{"compound": "orthorhombic Y₂CaO₄", "space_group": "Pnma", "system": "(101) surface plane, terminated by O (out of YO), with O, Y (out of YO) and Ca beneath, from the bulk band edges", "method": "r2SCAN", "electron affinity [eV]": 1.68}